Simulation summary

We ran PBEsol on CaZn2Sb2 (P-3m1) (remark: without LO-TO splitting) and found that its top zone-centre optical mode is 185 cm-1. We ran PBE on scheelite-type SrWO4 and found that its E_f is -2.67 eV/atom. Measurements on SrWO4 (I41/a) find a formation enthalpy of -393 kcal/mol, or -2.84 eV/atom (298 K). We ran HSE06 on CaMg2Sb2 (P-3m1) (under biaxial strain of -0.5% in the (0001) plane) and found that its calculated smallest valence-to-conduction band gap at the same k-point is 2.138 eV. When rock-salt InP (Fm-3m) is calculated with r2SCAN, the ρ(300 K) is 51.2 micro-ohm cm. We ran PBEsol on VZn3 (Pm-3m) (P = 2 GPa) (remark: without LO-TO splitting) and found that its top zone-centre optical mode is 285 cm-1. When ilmenite-type CdGeO3 is calculated with PET-OMAD-S (machine-learned potential), the bulk modulus is 163 GPa. We ran PBEsol on Zr2RuN (P63/mmc) (lattice fixed to that of Zr2RuC) and found that its electronic density of states near the Fermi level (within about 0.2 eV) is 0.418 states/eV per atom. When Heusler HfNi2Al is calculated with LDA, the electronic density of states near the Fermi level (within about 0.2 eV) is 0.693 states/eV per atom and the average v_F is 4.004 10⁵ m/s. We ran PET-OMAD-S (machine-learned potential) on V (Im-3m) and found that its elastic tensor component C11 is 214.1 GPa, its elastic tensor component C12 is 136.2 GPa and its elastic tensor component C44 is -5.28 GPa. Experiment gives it a C11 of 227.9 GPa (single crystal, 293 K, ultrasonic), a C12 of 118.7 GPa (cubic, single crystal, 300 K) and a C44 of 42.6 GPa (bcc, 298 K). We ran PBE on D022 TiAl3 (P = 3 GPa) and found that its average volume per atom is 15.5 Å³ per atom. When hcp Hf (under +4.5% shear between [0001] and [11-20]) is calculated with PBEsol, the nearest-neighbor distance averaged over all atoms is 3.038 Å, the shortest Hf–X distance (X in the first shell) is 3.038 Å and the maximum first-shell bond length around hafnium is 3.161 Å. We ran PBE0@PBE on antifluorite Na2Te (under biaxial strain of -0.8% in the (001) plane) and found that its calculated E_gap is 3.55 eV.